DFT results

We ran r2SCAN+D3(BJ) on the (11-20) AgIn3 surface (P-6m2, hexagonal) (9.7 Å film) (remark: doubtful: the cells may differ in a second way, such as a distortion that only some of them made, so their differences needn't come from the stated change) and found that its surface energy is 0.49 J/m2.

When the (100) Ag8Sb surface (I4/mmm, tetragonal) (4.3 Å film) is calculated with PBEsol, the theoretical band gap is 0.00 eV.

When BaGeAsP (I2_12_12_1, orthorhombic) is calculated with PBEsol+D3(BJ), the energy of formation is -0.64 eV/atom.

We ran MACE-MPA-0 (machine-learned potential) on the (110) Ag2SiAs2 surface (I-42d, tetragonal) (9.6 Å film) and found that its surface energy is 0.40 J/m2.

We ran PET-OMAD-S (machine-learned potential) on K at the Ba position in Ba2HfTaO6 (Fm-3m, cubic) (1 in 8) and found that its substitution energy is 0.42 eV.

We ran rVV10 on Hf2ZrS4Se2 (C2, monoclinic) and found that its lowest optical phonon at the zone centre (negative if imaginary) is 51.87 cm⁻¹.

When Ca3Nb3Ir6AlZn2 (F222, orthorhombic) is calculated with r2SCAN+SOC, the volume is 19.1 Å³/atom.

When the (11-20) Sc4Ag2ZnGa surface (R-3m, rhombohedral) (11.8 Å film) is calculated with SOGGA, the work function is 3.79 eV.

When a sheet of NaTaOCl4 (C2/m) (2 layers) is calculated with rev-vdW-DF2 (remark: doubtful: the cells may differ in a second way, such as a distortion that only some of them made, so their differences needn't come from the stated change), the electron affinity is 5.02 eV.

When a neutral Hf vacancy in ScHfTaO6 (P4_2nm, tetragonal) (36-atom cell) is calculated with r2SCAN+D3(BJ), the theoretical widest gap near the Fermi level is 2.924 eV and the theoretical gap between filled and empty levels is 0.687 eV.

We ran HSE06 on a neutral In vacancy (site 3 of 3) in Ca2RhIn8 (P4/mmm, tetragonal) (33-atom cell, from the pure elements) (remark: doubtful: it includes the strain energy of another functional's geometry) and found that its defect formation energy is 1.08 eV.

When Mg3Zn2 (Immm) is calculated with HSE03, the density of states within about 0.2 eV of the Fermi level is 0.279 states/eV per atom.

We ran BLYP on Fe at the Ni position in ZrNi2Si2 (I4/mmm, tetragonal) (1 in 10) and found that its density of states within about 0.4 eV of the Fermi level is 0.603 states/eV per atom.

When Ba2Si3Ge (Imm2) is calculated with PBEsol, the energy of formation is -0.42 eV/atom.

We ran HSE06 on the (010) RhAsP surface (P2_1/c, monoclinic) (11.8 Å film) and found that its ionization energy is 5.22 eV.

When I at the Te position (site 2 of 3) in Mg2ZnTe3 (Cc, monoclinic) (4.17% I) is calculated with PBEsol, the lattice constant a is 7.733 Å, the lattice constant b is 13.47 Å, the lattice constant c is 7.744 Å, the mean distance from the doped site to its 4 nearest neighbours is 2.969 Å and the change in volume per atom is 0.857 %.

When Br at the Se position in a sheet of Bi2S2Se (1 in 7) is calculated with HSE06 (remark: doubtful: it includes the strain energy of another functional's geometry), the substitution energy is 0.36 eV.

When a 2D sheet of Hf2ZrSnS8 (C2/m, monoclinic) (1 layer) is calculated with r2SCAN+D3(BJ), the electron affinity is 5.53 eV.

We ran PBEsol on SrHfPd2 (P4/mmm, tetragonal) and found that its density of states within about 0.2 eV of the Fermi level is 0.599 states/eV per atom and its mean Fermi velocity is 4.656 10⁵ m/s.

We ran MACE-MPA-0 (machine-learned potential) on Hf5Se8 (C2/m, monoclinic) and found that its energy of formation is -1.30 eV/atom.

We ran PET-OMAD-S (machine-learned potential) on Se at the P position in Ni8In2P (P4/mmm, tetragonal) (1 in 4) and found that its substitution energy is 1.70 eV.

When Hf3Zr3NiBi2 (P31m, trigonal) is calculated with v2-sregTM, the density of states within about 0.4 eV of the Fermi level is 0.730 states/eV per atom.

When Ge substituting for C in V2AlC MAX phase (P63/mmc) (1 in 8) is calculated with HSE06 (remark: doubtful: it includes the strain energy of another functional's geometry), the substitution energy is 5.42 eV.

We ran MACE-MPA-0 (machine-learned potential) on W4Co8NiPt3 (I4/mmm, tetragonal) and found that its volume is 12.7 Å³/atom.

We ran HSE06 on the (110) VRh surface (P4/mmm, tetragonal) (15.3 Å film) (remark: doubtful: it includes the strain energy of another functional's geometry) and found that its surface energy is 2.65 J/m2.

When Al at the Be position in BeZn3Te4 (P3m1, trigonal) (1 in 4) is calculated with r2SCAN (remark: doubtful: the moment doesn't fit the electron count, so bands are partly filled on this k-mesh), the net spin moment of the cell is 0.667 μB and the largest spin moment on one atom is 0.106 μB.

We ran r2SCAN on a neutral Sc vacancy (14-fold site) in Sc2NiAl (Pmm2, orthorhombic) (32-atom cell) (remark: doubtful: the result may have an error that comes from the set-up or the analysis) and found that its mean outward shift of the defect site's first shell of neighbours is -0.062 Å.

When Ti8Ge4AlSnPb2 (C2/m, monoclinic) is calculated with MACE-MPA-0 (machine-learned potential), the energy of formation is -0.19 eV/atom.

When the (100) Ta2MoSi2 surface (P4/mbm, tetragonal) (9.8 Å film) is calculated with HSE03, the theoretical band gap is 0.00 eV.

We ran PBEsol on the (11-20) Pd2NiAu surface (R-3m, rhombohedral) (9.6 Å film) and found that its theoretical band gap is 0.00 eV.

When a neutral O vacancy (next to 1 Si) in SnGeSi2O8 (P-4) (24-atom cell, from the pure elements) is calculated with SevenNet-l3i5+D3(BJ) (machine-learned potential), the defect formation energy is 3.56 eV.

We ran LDA on the (100) IrIn2 surface (I4/mcm, tetragonal) (12.8 Å film) and found that its work function is 4.15 eV.